1. adsorbate-free Mo(110), band of the antisymmetric Mo-O stretch of O bonded to C and three Mo (mixed with the skeletal bend at Mo bonded to 10 Mo and O; one mode per cell) at the reacting site before the step OMe* + H* → MeOH (earlier: MeOH dissociates at a bond to H), A_cell = 1.1 nm²: rev-vdW-DF2 average bond length for the stretching mode 2.212 Å
2. adsorbate-free Al(111), band of the antisymmetric C-H stretch of CH3 bonded to C (4 modes per cell) at the reacting site after the step Ru(dmbd)(CO)3 → Ru(dmbd)(CO)2* + CO* (dmbd = 2,3-dimethylbutadiene), A_cell = 1.1 nm²: rev-vdW-DF2 (remark: the product may have lower forms) average bond length for the stretching mode 1.102 Å
3. α-cristobalite SiO2(101) with a single-silanol density of 4.9 nm⁻², band of the antisymmetric Ge-O stretch of OH bonded to Ge (one mode per cell) at the reacting site before the step Ge-O-H* + Hf(NMe2)4 → Ge-O-Hf(NMe2)3* + HNMe2 (earlier: GeCl4 binds at O-H and loses Cl as HCl, then H2O replaces the grafted group's Cl with OH, releasing HCl (three times)), A_cell = 1.6 nm²: GGA-PBEsol average bond length for the stretching mode 1.750 Å
4. adsorbate-free W(110), band of the W-O stretch of O bonded to C and W (mixed with the symmetric W-C stretch of C bonded to Mo, O and three W; 2 modes per cell) at the reacting site after the step Mo(CO)6 → Mo(CO)5* + CO*, A_cell = 1.1 nm²: r2SCAN+rVV10 (remark: the product may have lower forms) average bond length for the stretching mode 2.072 Å, longitudinal Cartesian force constant between the bonded atoms 8.6 eV/Å², contrib. of named motion to band 33 %
5. amorphous InGaZnO4 with 6.9 OH per nm², band of the Ga-O stretch of O bonded to Ga and Mo (mixed with the Mo-O stretch of O bonded to Ga and Mo; one mode per cell) at the reacting site before the step O-MoO2Cl* + H2O → O-MoO2(OH)* + HCl (earlier: MoO2Cl2 binds at O-H and loses Cl as HCl), 1.2 nm² cell: r2SCAN+rVV10 (remark: one small patch, and a learned potential made the glass) average bond length for the stretching mode 1.831 Å, longitudinal Cartesian force constant between the bonded atoms 12.2 eV/Å²
6. (0001)-oriented β-Si3N4 with 6.0 NH2 and 6.0 NH surface species per nm², band of the antisymmetric Si-N stretch of NH bonded to two Si (2 modes per cell) at the reacting site before the step N-H* + MoCl5 → N-MoCl4* + HCl, A_cell = 1.5 nm²: GGA-PBEsol average bond length for the stretching mode 1.718 Å
7. hydroxylated α-Al2O3(0001) surface with 15.3 bridging OH groups per nm², band of the Al-O stretch of OH bonded to two Al (one mode per cell) at the reacting site after the step O-H* + RuCp2 → O-Ru(C5H5)* + CpH, A_cell = 1.4 nm²: GGA-PBEsol (remark: the product may have lower forms) average bond length for the stretching mode 1.835 Å
8. Ge(111), with one Cl on each top Ge atom, band of the Ge-Cl stretch of Cl bonded to Ge (9 modes per cell), 1.2 nm² cell: GGA-PBEsol average bond length for the stretching mode 2.156 Å
9. hydroxylated monoclinic HfO2(-111) with terminal and bridging OH densities of 2.3 and 2.3 nm⁻² respectively, band of the O-H stretch of hydrogen-bonded OH bonded to two Hf (2 modes per cell) at the reacting site before the step O-H* + MoF6 → O-MoF5* + HF, A_cell = 1.3 nm²: GGA-PBEsol (remark: other bonds also changed, which the equation doesn't show) average bond length for the stretching mode 1.029 Å
10. Si(110) covered with hydrogen except at the reacting site, band of the Ge-Si stretch of SiH bonded to two Cl and Ge (one mode per cell) at the reacting site after the step SiH2Cl2(g) → SiHCl2* + H* (at two bonded surface atoms (bare Ge and bare Ge)), A_cell = 1.3 nm²: rev-vdW-DF2 (remark: the product may have lower forms) average bond length for the stretching mode 2.415 Å
11. Si0.5Ge0.5(100), with OH on each dimer's Si and H on its Ge, on alternate sides of the row, band of the symmetric C-H stretch of CH3 bonded to N (6 modes per cell) at the reacting site after the step O-H* + Hf(NMe2)4 → O-Hf(NMe2)3* + HNMe2, 1.2 nm² cell: GGA-PBEsol (remark: one random arrangement of the alloy; the product may have lower forms) average bond length for the stretching mode 1.113 Å
12. bare Ir(111), band of the C-H stretch of CH3 bonded to N (the 2nd highest in wavenumber of 3 such; one mode per cell) at the reacting site before the step NMe2* + H* → HNMe2 (earlier: HNMe2 dissociates at a bond to H), 1.0 nm² cell: GGA-PBEsol average bond length for the stretching mode 1.120 Å
13. (110) face of zinc-blende ZnS covered with one H2S per outermost zinc atom, with one in three molecules dissociated into SH and H, band of the S-H stretch of SH bonded to Hf and Zn (2 modes per cell) at the reacting site after the step S-H* + HfCl4 → S-HfCl3* + HCl, A_cell = 1.2 nm²: rev-vdW-DF2 (remark: the product may have lower forms) average bond length for the stretching mode 1.356 Å
14. adsorbate-free Cu(110), band of the antisymmetric Cu-N stretch of N bonded to two C and two Cu (mixed with the skeletal bend at N bonded to two C and two Cu; one mode per cell) at the reacting site after the step SiMe3(NMe2) → SiMe3* + NMe2*, A_cell = 1.1 nm²: r2SCAN+rVV10 (remark: the product may have lower forms) average bond length for the stretching mode 1.973 Å, longitudinal Cartesian force constant between the bonded atoms 5.8 eV/Å², contrib. of named motion to band 59 %
15. ruthenium(0001) carrying a quarter monolayer of oxygen in hcp hollows, (2×2), band of the symmetric C-H stretch of CH3 bonded to Si (3 modes per cell) at the reacting site after the step SiMe3(NMe2) → SiMe3* + NMe2*, A_cell = 1.0 nm²: r2SCAN+rVV10 (remark: the product may have lower forms) average bond length for the stretching mode 1.095 Å, longitudinal Cartesian force constant between the bonded atoms 29.9 eV/Å²
16. In2O3(111) (bixbyite, hydroxylated, 3.4 bridging OH/nm²), band of the symmetric In-O stretch of OH bonded to three In (mixed with the In-O stretch of OH bonded to Hf and In; one mode per cell) at the reacting site after the step O-H* + HfCl4 → O-HfCl3* + HCl, A_cell = 1.8 nm²: rev-vdW-DF2 (remark: the product may have lower forms) average bond length for the stretching mode 2.289 Å
17. adsorbate-free Rh(111), band of the antisymmetric N-C stretch of CH3 bonded to N (mixed with the rock of CH3 bonded to N; the lower in wavenumber of 2 such; one mode per cell) at the reacting site before the step NMe2* + H* → HNMe2 (earlier: HNMe2 dissociates at a bond to H), A_cell = 1.0 nm²: rev-vdW-DF2 average bond length for the stretching mode 1.471 Å
18. saturated GaN(10-10) with one Ga–NH2 bond per topmost Ga and one N–H bond per topmost N, band of the Ga-N stretch of NH2 bonded to Ga (4 modes per cell) at the reacting site before the step N-H* + HfCl4 → N-HfCl3* + HCl, A_cell = 1.0 nm²: rev-vdW-DF2 average bond length for the stretching mode 1.904 Å
19. bare La2O3(0001) in its hexagonal phase, band of the La-O stretch of O bonded to La and Mo (mixed with the antisymmetric La-O stretch of O bonded to three La and Mo; the lower in wavenumber of 2 such; 2 modes per cell) at the reacting site after the step MoO2Cl2 → MoO2Cl* + Cl*, A_cell = 1.2 nm²: rev-vdW-DF2 (remark: the product may have lower forms) average bond length for the stretching mode 2.435 Å
20. hydroxylated wurtzite ZnO(0001), with 5.6 bridging OH per nm², band of the Zn-O stretch of O bonded to Hf and Zn (mixed with the Zn-O stretch of OH bonded to Hf and Zn; one mode per cell) at the reacting site after the step O-H* + HfCl4 → O-HfCl3* + HCl, 1.1 nm² cell: r2SCAN+rVV10 (remark: the slab has an unscreened polarization field; the product may have lower forms) average bond length for the stretching mode 1.895 Å, longitudinal Cartesian force constant between the bonded atoms 9.3 eV/Å², contrib. of named motion to band 69 %
21. saturated AlN(10-10) with one Al–OH bond per topmost Al and one N–H bond per topmost N, band of the C-H stretch of CH3 bonded to N (the 3rd highest in wavenumber of 3 such; one mode per cell) at the reacting site after the step O-H* + Hf(NMe2)4 → O-Hf(NMe2)3* + HNMe2, A_cell = 0.9 nm²: r2SCAN+rVV10 (remark: the product may have lower forms) average bond length for the stretching mode 1.106 Å
22. adsorbate-free Co(0001), band of the Mo-O stretch of O bonded to two Co and Mo (one mode per cell) at the reacting site after the step MoO2Cl2 → MoOCl2* + O*, A_cell = 0.8 nm²: GGA-PBEsol (remark: the product may have lower forms) average bond length for the stretching mode 1.822 Å
23. hydroxylated m-ZrO2(-111) with 4.5 bridging OH/nm², band of the Hf-O stretch of O bonded to Hf and three Zr (mixed with the Zr-O stretch of O bonded to Hf and three Zr; Zr-O stretch of O bonded to Hf and Zr; one mode per cell) at the reacting site before the step O-HfCl3* + H2O → O-HfCl2(OH)* + HCl (earlier: HfCl4 binds at O-H and loses Cl as HCl), A_cell = 1.3 nm²: r2SCAN+rVV10 average bond length for the stretching mode 2.097 Å, longitudinal Cartesian force constant between the bonded atoms 6.2 eV/Å²